{"compound": "polar orthorhombic (Pca21) ZrO2 with Nb on 3.12% of the cation sites and N on 1.56% of the anion sites", "system": "stress-free, one quasi-random Zr31NbO63N cell, uniform polarization reversal with the polar and spacer layers swapping roles", "method": "r2SCAN+rVV10", "remark": "the band's highest image may be no saddle; another path to the same state is lower", "volume per cation site (at the transition state) [Å³]": 36.66, "computed band gap (at the transition state) [eV]": 3.89}
{"compound": "F-43m SiGe host with boron incorporated at 1.56% of the silicon lattice positions (3.7×10²⁰ cm⁻³)", "system": "ordered alloy supercell, periodic charge-neutral doping, pristine r2SCAN lattice constants, SOC not included", "method": "r2SCAN", "remark": "not checked against measurements", "band velocity relative to the undoped band's (corrected for the array's band folding, at the Fermi surface)": 1, "spectral weight kept by the unfolded band (at the Fermi surface) [%]": 99, "share of the band on B (at the Fermi surface) [%]": 1.0, "share of the band on the replaced atom before doping (at the Fermi surface) [%]": 0.6}
{"compound": "OH-terminated m-HfO2(-111) (terminal OH: 2.3 nm⁻², bridging OH: 2.3 nm⁻²)", "system": "O atom (bonded to C, and to Hf of the surface) of intact adsorbed MeCHO, coverage 0.76 × 10¹⁴ cm⁻²", "method": "HSE06 ΔSCF on r2SCAN+rVV10 geometries", "remark": "not checked against measurements; a bond of the surface opens", "core-level O 1s binding-energy shift (relative to O bonded to C in gaseous MeCHO) [eV]": -2.80}
{"compound": "amorphous InGaZnO4 (a-InGaZnO4)", "system": "O atom (neighbours Ga at 1.96 Å (which has 4 O), Ga at 2.00 Å (4 O), Ga at 2.02 Å (5 O), In at 2.17 Å (5 O); 2.41 Å from the defect) at an O vacancy (charge +2; the missing O was bonded to 1 In, 2 Ga and 1 Zn; nearest metals In at 2.3 Å, Zn at 2.3 Å, Ga at 2.4 Å, Ga at 2.7 Å and Ga at 2.9 Å)", "method": "r2SCAN with half a core hole", "remark": "such values missed their lab check; a learned potential made the glass; includes a lasting rearrangement of the glass", "shift of the onset of the O K-edge absorption (relative to the same atom without the defect) [eV]": -0.18, "shift of the centroid of the O K-edge absorption (relative to the same atom without the defect) [eV]": -0.43}
{"compound": "decomposition of adsorbed CH3CCHCCH3 to adsorbed CH3CCH and adsorbed CH3C on Al/Ni-terminated NiAl(110)", "method": "harmonic transition-state theory on rev-vdW-DF2", "remark": "this method missed its lab check on barriers", "log10 of the forward rate constant in s⁻¹ (200 °C)": 4.7, "log10 of the forward rate constant in s⁻¹ (300 °C)": 6.2, "log10 of the forward rate constant in s⁻¹ (400 °C)": 7.2, "log10 of the backward rate constant in s⁻¹ (300 °C, per site at unit coverages)": 3.1}
{"compound": "one Ga atom on a perfect, vacancy-free 1T-PtSe2 ML sheet (freestanding)", "system": "in its adsorbed configuration", "method": "r2SCAN+rVV10", "remark": "this method missed its lab check", "distance from the sheet's mid-plane [Å]": 3.04}
{"compound": "bare Ru(0001)", "system": "ordered monolayer of the carboxylic acid C3H6O2 (R-COOH → RCOO* + ½ H2, R = ethyl), 3.97 molecules per nm², 1 per cell", "method": "rev-vdW-DF2", "remark": "this kind of calculation missed its lab check", "monolayer thickness (from the uncoated surface's top atom to the molecules', not counting H) [Å]": 4.4}
{"compound": "CH2 on CH3-covered, Al-terminated RuAl(100) (CH3 coverage 7.4 nm⁻²)", "system": "A = 1.07 nm²", "method": "rev-vdW-DF2", "remark": "this method missed its lab check on clean surfaces", "formation energy (against CH4(g) and H2(g)) [eV]": 1.76, "change in adsorption energy from the clean surface (positive if weaker) [eV]": 0.68}
{"compound": "uncovered W(100) substrate", "system": "one impact of a neutral 15 eV He atom, projectile launched perpendicular to the surface, aimed to miss top-layer tungsten by 1.87 Å and tungsten 1.5 Å deep by 0.60 Å, 0 K substrate, depths taken from the highest host atom, negative above it", "method": "r2SCAN molecular dynamics", "remark": "one trajectory, not a mean", "kinetic energy of the slab (at 0.5 fs) [eV]": 0.00, "kinetic energy of the slab (at 2.9 fs) [eV]": 0.00, "kinetic energy of the slab (at 5.4 fs) [eV]": 0.00, "kinetic energy of the slab (at 7.9 fs) [eV]": 0.00, "kinetic energy of the slab (at 10.5 fs) [eV]": 0.00, "kinetic energy of the slab (at 13.4 fs) [eV]": 0.02}
{"compound": "Ge(100)-p(2×2) (clean, buckled dimers)", "system": "band of the Hf-Cl stretch of Cl bonded to Hf (2 modes per cell) at the reacting site after the step HfCl4 → HfCl3* + Cl*, simulation cell of 1.3 nm²", "method": "rev-vdW-DF2", "remark": "the product may have lower forms", "harmonic wavenumber (intensity-weighted mean) [cm-1]": 366}
{"compound": "the aqueous conversion of [Cu(HO2)2(H2O)3] (square pyramidal, doublet, ligand bound by 2 O, protonated at O ×2) to [Cu(HO2)2(H2O)4] (octahedral, doublet, ligand bound by 2 O, protonated at O ×2)", "system": "balanced by liquid water; ligand, in any protonation state: peroxide", "method": "r2SCAN-D4/SMD//B3LYP-D4 with no outer waters", "remark": "not checked against measurements", "standard Gibbs energy change at 25 °C [kJ/mol]": 13.1}
{"compound": "Si vacancy defect near the (001) Si/HfO2 interface", "system": "at a depth of 1.7 Å in the Si from interface 1, between its upper (001) surface and HfO2, site bound to 4 Si", "method": "HSE06", "remark": "one site in one model; the carrier is trapped on other atoms nearby; not converged with the cell's size; this method missed its lab check", "transition level above valence band of Si (-1/-2) [eV]": 1.04, "transition level below conduction band of Si (-1/-2) [eV]": 0.09, "transition level above valence band of amorphous HfO2 (-1/-2) [eV]": 3.23, "transition level below conduction band of amorphous HfO2 (-1/-2) [eV]": 2.32}
{"compound": "coherent rutile TiO2/ZrO2 multilayer with periodic (101) stacking", "system": "repeated bilayer of 1 and 1 cation planes, free of stress, Pc, expressed in the ideal rutile basis", "method": "PBEsol", "remark": "not checked against measurements; undoped rutile TiO2 comes out much too soft", "mean polar displacement of Ti along a [Å]": 0.141, "mean polar displacement of Ti along b [Å]": 0.000, "mean polar displacement of Ti along c [Å]": 0.077}
{"compound": "OSiO* → SiO* + O* on Al/Sc-terminated Al3Sc(111)", "method": "r2SCAN+rVV10//rev-vdW-DF2", "remark": "the same calculation in rev-vdW-DF2 missed its lab check", "activation barrier from the adsorbed reactant [eV]": 0.29}
{"compound": "Os", "space_group": "No. 194", "system": "isolated 0.41 nm thick (11-20) slab, thickness of 3 atomic planes", "method": "RPBE on rescaled r2SCAN geometries", "remark": "not checked against measurements", "excess energy over the bulk crystal (0 K) [eV/atom]": 1.492, "excess energy per nominal surface area (0 K) [J/m²]": 3.44}
{"compound": "the reaction Rh(cyclo[CH2CHCHCHCHCH])(MeCp)* → Rh(MeCp)* + cyclo[CH2CHCHCHCHCH]* on Rh(211)", "method": "RPBE//rev-vdW-DF2", "remark": "this method puts whole depositions too far uphill; a bond is so stretched that an adsorbate may be little more than its pieces", "reaction energy (each species adsorbed separately) [eV]": -0.58}
{"compound": "CoSi", "space_group": "No. 198", "system": "random vacancies on the Si sublattice, 3.1 per 100 lattice sites, i.e. 6% of the Si sublattice, ferromagnetic initialization", "method": "LDA on PBEsol geometries", "density of states at the Fermi level [states/(eV atom)]": 0.72}
{"compound": "an isolated pair of neutral Ne and Cr atoms", "system": "lowest electronic state found, head-on collision, by centre-of-mass energy", "method": "scalar-relativistic r2SCAN", "remark": "not checked against measurements", "distance of closest approach (at 1000 eV) [Å]": 0.402, "distance of closest approach (at 3000 eV) [Å]": 0.2507}
{"compound": "amorphous Al2O3 film surface with an areal OH density of 7.2/nm²", "system": "reaction C2H5O* + H2 → EtOH + H* at a full inhibitor layer of ethanol (bound by EtOH + OH* → C2H5O* + H2O; 5.4 per nm²), 1.11 nm² surface unit cell, gas-phase pressure of 10 Pa", "method": "transition-state theory on optB88-vdW//r2SCAN+rVV10", "remark": "r2SCAN+rVV10 missed its lab check on layers' densities and losses; one patch of a glass that a learned potential made; the loss may only thin the layer; the reference surface relaxed to a lower form; the slab has a lower form", "log10 of the net rate per site in s⁻¹, ignoring competing reactions (150 °C)": -18.3, "log10 of the net rate per site in s⁻¹, ignoring competing reactions (250 °C)": -13.4, "log10 of the net rate per site in s⁻¹, ignoring competing reactions (350 °C)": -10.2, "log10 of the net rate per site in s⁻¹, ignoring competing reactions (450 °C)": -8.1}
{"compound": "gas-phase dissociative ionization e⁻ + InCl2(NMe3) → InCl(NMe3) + Cl⁺ + 2 e⁻", "method": "r2SCAN-D4//ωB97X-D3(BJ)", "remark": "not checked against measurements", "thermochemical threshold energy at 0 K [eV]": 15.60}
{"compound": "gas-phase elimination of atomic chlorine from BHCl⁺ yielding BH⁺", "method": "ωB97M-V//ωB97X-D3(BJ)", "remark": "not checked against measurements", "dissociation energy at 0 K [eV]": 6.71}
{"compound": "anatase TiO2 supercell of 16 formula units with 2 Ti replaced by Ga and 1 O vacancy", "system": "lowest-energy configuration found, relaxed to zero stress, space group P2/m, parent anatase axes with a ≤ b, single domain at 0 K and constant strain", "method": "PBEsol", "remark": "the same calculation in r2SCAN+rVV10 missed its lab check", "mean static permittivity": 40.3, "static permittivity along a": 41.1, "static permittivity along b": 55.9, "static permittivity along c": 23.7}
{"compound": "antipolar Pbca phase of HfO2 with 12.5% of the cations replaced by Y, another 6.25% by Si and 3.12% of the O atoms removed for charge compensation", "system": "fully relaxed, single Hf26Y4Si2O62 SQS", "method": "LDA", "remark": "not checked against measurements", "shortest edge of the pseudocubic cell [Å]": 4.983, "middle edge of the pseudocubic cell [Å]": 5.009, "longest edge of the pseudocubic cell [Å]": 5.210}
{"compound": "gaseous Pt(CO)(OH2)", "system": "name: aqua(carbonyl)platinum", "method": "ωB97M-V//ωB97X-D3(BJ)", "remark": "not checked against measurements", "adiabatic ionization energy [eV]": 7.84}
{"compound": "amorphous TiO2 with 4.1 OH per nm²", "system": "reaction [C4H9S]* + Hf(NMe2)4 → NMe2* + [C4H9S]Hf(NMe2)3 (Hf(NMe2)4 = tetrakis(dimethylamido)hafnium) at a full inhibitor layer of butanethiol (bound by BuSH + OH* → C4H9S* + H2O; 2.7 per nm²), 1.46 nm² cell, gas at 10 Pa", "method": "transition-state theory on r2SCAN+rVV10", "remark": "not checked against measurements; no saddle was found; one patch of a glass that a learned potential made; the adsorbed product is only the whole precursor, with a bridging ligand; the products lie above the transition state; with estimated vibrations", "log10 of the net rate per site in s⁻¹, ignoring competing reactions (150 °C)": -1.0, "log10 of the net rate per site in s⁻¹, ignoring competing reactions (250 °C)": 2.2, "log10 of the net rate per site in s⁻¹, ignoring competing reactions (350 °C)": 2.4}
{"compound": "amorphous In-Ga-Zn oxide (In:Ga:Zn = 1:3:6)", "system": "Zn atom (bonded to 4 O at 1.90 to 2.01 Å), defect-free, quenched sample 2", "method": "r2SCAN with semicore states", "remark": "such values missed their lab check; a learned potential made the glass", "quadrupole coupling C_Q of ⁶⁷Zn [MHz]": 18.1}
{"compound": "TiSi2", "space_group": "No. 70", "system": "freestanding [001]-oriented nanowire, 0.56 nm in diameter,, axes chosen so that a < b < c, 15-atom Ti5Si10 repeat unit, axial transport at 300 K", "method": "PBEsol on rescaled r2SCAN geometries", "remark": "not checked against measurements; partly reconstructed from the ideal cut", "ballistic conductance (Fermi level shifted by -0.2 eV) [G₀]": 0.861, "ballistic conductance (Fermi level shifted by -0.1 eV) [G₀]": 0.587, "ballistic conductance (Fermi level shifted by +0.1 eV) [G₀]": 0.698, "ballistic conductance (Fermi level shifted by +0.2 eV) [G₀]": 0.591}
{"compound": "β-Si3N4(0001) with 6.0 Si-H and 6.0 NH per nm²", "system": "etch step (*N)2(*NH)SiH + HF(g) + H2O(g) → (*N)2(*NH)SiF + H2(g) + H2O(g) (HF replacing H, with H2O as the proton's relay), 1.50 nm² cell", "method": "r2SCAN+rVV10", "lower bound on the transition state's imaginary frequency [cm-1]": 566}
{"compound": "*SiF3N(CH3)2 → *N(CH3)2 + *SiF3 on the Si-terminated (111) facet of CoSi2", "method": "harmonic transition-state theory on RPBE//rev-vdW-DF2", "remark": "only an estimate, as no saddle converged; the reactant is unbound in this method, so this means little", "log10 of the forward rate constant in s⁻¹ (200 °C)": -3.9, "log10 of the forward rate constant in s⁻¹ (300 °C)": -1.3, "log10 of the forward rate constant in s⁻¹ (400 °C)": 0.5}
{"compound": "p(2×2)-O/Ir(111) (0.25 ML, fcc hollow)", "system": "surface O atom (bonded to Ir, and to C of the adsorbate; 0.8 Å above the adsorbate-free surface's top heavy atom) beside intact adsorbed hexafluorobutadiene, coverage 0.98 × 10¹⁴ cm⁻²", "method": "r2SCAN ΔSCF on r2SCAN+rVV10 geometries", "remark": "its lab check passed, but had no case like this; at best metastable, as a reacted form is lower; a bond of the surface opens", "core-level O 1s binding energy (from the Fermi level, calibrated to one measured line) [eV]": 530.58}
{"compound": "wz-ZnO", "system": "biaxially strained (-1%) (0001) film, coherent polarization reversal through the layered hexagonal phase", "method": "r2SCAN", "spontaneous polarization (half the charge switched along c) [μC/cm²]": 89.2}
{"compound": "amorphous indium gallium zinc oxide with an atomic ratio of In:Ga:Zn = 2:1:3", "system": "nearest metal to an H on metal at interstitial H (charge -1)", "method": "r2SCAN ΔSCF", "remark": "not checked against measurements; a learned potential made the glass; without the cell's charged background, about 0.2 eV higher per unit of positive charge; some sites aren't minima in HSE06; most sites probably have a lower form", "core-level Zn 2p binding-energy shift (relative to its element's mean in the defect-free film, mean over 4 sites where that is Zn) [eV]": 0.16, "core-level Zn 2p binding-energy shift (relative to its element's mean in the defect-free film, lowest of 4 sites where that is Zn) [eV]": -0.34, "core-level Zn 2p binding-energy shift (relative to its element's mean in the defect-free film, highest of 4 sites where that is Zn) [eV]": 0.64}